First-principles data

Calculations on a sheet of Bi3SbTe3Se3 with SevenNet-l3i5 (machine-learned potential) yield a mixing enthalpy ΔH_mix with respect to Bi3SbTe6 and Bi3SbSe6 in the same 2D structure of 11.02 meV atom⁻¹. With SevenNet-l3i5 (machine-learned potential), we obtain for a sheet of Bi3SbTeSe5 a mixing enthalpy ΔH_mix with respect to Bi3SbTe6 and Bi3SbSe6 in the same 2D structure of 16.18 meV atom⁻¹.